DFT results

Compound; System; Functional; Remark; Initial-state chemical shift of the Zn 1s binding energy from its mean in the defect-free film [eV]; Initial-state Zn 1s core-level binding energy shift relative to the same atom in the defect-free structure [eV]
amorphous multicomponent oxide with In, Ga and Zn cations in a mole ratio of 2:2:1; "Zn atom (bonded to 5 O; 3.03 Å from the defect) at interstitial H (charge +1; as a hydroxyl; nearest metals Ga at 2.3 Å, Ga at 2.5 Å, Ga at 2.5 Å, In at 2.6 Å and Zn at 3.0 Å)"; DFT-r2SCAN; "not checked against measurements; a learned potential made the glass; without the cell's charged background, about 0.2 eV higher per unit of positive charge; with the core hole its sign may differ"; -0.39; 0.42
amorphous In-Ga-Zn oxide (In:Ga:Zn = 1:2:1); "Zn atom (bonded to 4 O; 2.48 Å from the defect) at interstitial H (charge -1; as a hydroxyl; nearest metals Zn at 2.5 Å, Zn at 2.5 Å, Zn at 2.5 Å, Ga at 3.2 Å and Ga at 3.2 Å)"; DFT-r2SCAN; "not checked against measurements; a learned potential made the glass; metals trap two of the electrons, and in HSE06 such forms are almost never as stable as charge +1; includes a lasting rearrangement of the glass; without the cell's charged background, about 0.2 eV higher per unit of positive charge; with the core hole its sign may differ"; 0.06; 0.30
amorphous multicomponent oxide with In, Ga and Zn cations in a mole ratio of 2:1:1; "Zn atom (bonded to 4 O; 2.55 Å from the defect) at interstitial H (charge -1; as a hydroxyl; nearest metals In at 2.5 Å, Zn at 2.6 Å, Ga at 2.6 Å, In at 2.6 Å and In at 3.0 Å)"; DFT-r2SCAN; "not checked against measurements; a learned potential made the glass; it may ionize in a larger cell; metals trap two of the electrons, and in HSE06 such forms are almost never as stable as charge +1; includes a lasting rearrangement of the glass; without the cell's charged background, about 0.2 eV higher per unit of positive charge; with the core hole its sign may differ"; 0.21; 0.21
amorphous multicomponent oxide with In, Ga and Zn cations in a mole ratio of 1:1:2; "Zn atom (bonded to 4 O; 2.72 Å from the defect) at interstitial H (charge -1; as H on metal; nearest metals Ga at 1.6 Å, Zn at 2.1 Å, Ga at 2.6 Å, Zn at 2.7 Å and Ga at 3.1 Å)"; DFT-r2SCAN; "not checked against measurements; a learned potential made the glass; usually not the lowest form at this charge; without the cell's charged background, about 0.2 eV higher per unit of positive charge; with the core hole its sign may differ"; -0.23; -0.11
amorphous Ga-Zn oxide (Ga:Zn = 1:1); "Zn atom (bonded to 4 O; 3.08 Å from the defect) at an O vacancy holding one H (charge -1; as H on metal; the missing O was bonded to 2 Ga and 1 Zn; nearest metals Ga at 1.9 Å, Zn at 1.9 Å, Ga at 2.4 Å, Zn at 3.2 Å and Ga at 3.3 Å)"; DFT-r2SCAN; "not checked against measurements; a learned potential made the glass; metals trap two of the electrons, and in HSE06 such forms are almost never as stable as charge +1; without the cell's charged background, about 0.2 eV higher per unit of positive charge; with the core hole its sign may differ"; 0.26; 0.13
InGaZnO₄ in the amorphous state; "Zn atom (bonded to 4 O; 3.51 Å from the defect) at interstitial H (charge -1; as a hydroxyl; nearest metals Ga at 2.4 Å, Zn at 2.6 Å, In at 2.8 Å, Ga at 3.1 Å and Zn at 3.3 Å)"; DFT-r2SCAN; "not checked against measurements; a learned potential made the glass; metals trap two of the electrons, and in HSE06 such forms are almost never as stable as charge +1; includes a lasting rearrangement of the glass; without the cell's charged background, about 0.2 eV higher per unit of positive charge; with the core hole its sign may differ"; 0.24; 0.03
amorphous In-Ga-Zn oxide (In:Ga:Zn = 1:3:6); "Zn atom (bonded to 4 O; 3.57 Å from the defect) at an O vacancy (charge 0; the missing O was bonded to 1 In, 2 Ga and 1 Zn; nearest metals Ga at 1.7 Å, Ga at 1.7 Å, Zn at 1.8 Å, In at 2.7 Å and Ga at 3.2 Å)"; DFT-r2SCAN; "not checked against measurements; a learned potential made the glass; with the core hole its sign may differ"; -0.12; 0.09
amorphous multicomponent oxide with In, Ga and Zn cations in a mole ratio of 2:1:2; "Zn atom (bonded to 3 O; to 4 O without the defect; 1.51 Å from the defect) at an O vacancy (charge 0; the missing O was bonded to 1 In and 3 Zn; nearest metals Zn at 1.5 Å, Zn at 1.6 Å, In at 2.0 Å, Zn at 3.1 Å and Ga at 3.6 Å)"; DFT-r2SCAN; "not checked against measurements; a learned potential made the glass; with the core hole its sign may differ"; 0.78; 0.80
amorphous In-Ga-Zn oxide (In:Ga:Zn = 3:1:2); "Zn atom (bonded to 4 O; 2.83 Å from the defect) at interstitial H (charge +1; as a hydroxyl; nearest metals Zn at 2.2 Å, Ga at 2.5 Å, Ga at 2.8 Å, Zn at 2.8 Å and In at 3.0 Å)"; DFT-r2SCAN; "not checked against measurements; a learned potential made the glass; without the cell's charged background, about 0.2 eV higher per unit of positive charge; with the core hole its sign may differ"; 0.14; 0.21
amorphous multicomponent oxide with In, Ga and Zn cations in a mole ratio of 2:1:3; "Zn atom (bonded to 5 O; 3.73 Å from the defect) at an O vacancy holding one H (charge -1; as H on metal; the missing O was bonded to 1 In, 2 Ga and 1 Zn; nearest metals Ga at 1.3 Å, In at 1.7 Å, Zn at 2.7 Å, Ga at 3.1 Å and Zn at 3.3 Å)"; DFT-r2SCAN; "not checked against measurements; a learned potential made the glass; metals trap two of the electrons, and in HSE06 such forms are almost never as stable as charge +1; without the cell's charged background, about 0.2 eV higher per unit of positive charge; with the core hole its sign may differ"; 0.05; -0.01
amorphous GaZnO_x (Ga/Zn = 1/2); "Zn atom (neighbours O at 1.92, 2.05, 2.10 and 2.12 Å; nearest metal Ga at 2.76 Å; 2.42 Å from the defect) at an O vacancy (charge +2; the missing O was bonded to 2 Ga and 2 Zn; nearest metals Ga at 2.1 Å, Zn at 2.4 Å, Zn at 2.8 Å, Ga at 3.0 Å and Zn at 3.4 Å)"; DFT-r2SCAN; "not checked against measurements; a learned potential made the glass; includes a lasting rearrangement of the glass; without the cell's charged background, about 0.2 eV higher per unit of positive charge; with the core hole its sign may differ"; 0.55; 0.60
amorphous multicomponent oxide with In, Ga and Zn cations in a mole ratio of 1:1:4; "Zn atom (bonded to 4 O; 3.80 Å from the defect) at an O vacancy (charge 0; the missing O was bonded to 1 Ga and 2 Zn; nearest metals Ga at 1.5 Å, Zn at 1.7 Å, Zn at 1.7 Å, Zn at 3.4 Å and Zn at 3.4 Å)"; DFT-r2SCAN; "not checked against measurements; a learned potential made the glass; with the core hole its sign may differ"; 0.24; -0.08
amorphous multicomponent oxide with In, Ga and Zn cations in a mole ratio of 3:1:1; "Zn atom (neighbours O at 1.91, 1.94 and 2.01 Å; H at 1.70 Å; nearest metal Zn at 2.97 Å; 1.7 Å from the defect) at interstitial H (charge -1; as H on metal; nearest metals Zn at 1.7 Å, In at 1.9 Å, Zn at 2.3 Å, In at 2.7 Å and In at 3.3 Å)"; DFT-r2SCAN; "not checked against measurements; a learned potential made the glass; usually not the lowest form at this charge; includes a lasting rearrangement of the glass; without the cell's charged background, about 0.2 eV higher per unit of positive charge; with the core hole its sign may differ"; 0.24; -0.18
amorphous GaZnO_x (Ga/Zn = 1/5); "Zn atom (bonded to 3 O and 1 H; to 4 O without the defect; 1.75 Å from the defect) at an O vacancy holding two H (charge 0; as two H on metals; the missing O was bonded to 4 Zn; nearest metals Zn at 1.7 Å, Zn at 1.8 Å, Zn at 2.8 Å, Zn at 2.9 Å and Zn at 3.7 Å)"; DFT-r2SCAN; "not checked against measurements; a learned potential made the glass; with the core hole its sign may differ"; 0.69; 0.67
amorphous In-Ga-Zn oxide (In:Ga:Zn = 4:2:3); "Zn atom (bonded to 4 O; 2.45 Å from the defect) at interstitial H (charge -1; as H on metal; nearest metals Zn at 1.7 Å, In at 2.0 Å, Zn at 2.4 Å, Ga at 3.2 Å and In at 3.2 Å)"; DFT-r2SCAN; "not checked against measurements; a learned potential made the glass; usually not the lowest form at this charge; without the cell's charged background, about 0.2 eV higher per unit of positive charge; with the core hole its sign may differ"; -0.70; 0.03